Calculated properties

LC-ωPBE gives Sn3PbS8 (R-3) (remark: doubtful: it includes the strain energy of another functional's geometry) an energy of mixing from PbS2 and SnS2 in the Pa-3 structure of 0.461 meV/atom.